Calculated properties

At the DFT-r2SCAN level, antimony-site tin (SnSb) in LiMnSb (#129) (1 in 8) (remark: doubtful) shows a total magnetic moment per cell of 0.000 μ_B and a maximum atom-resolved spin moment of 4.324 μ_B.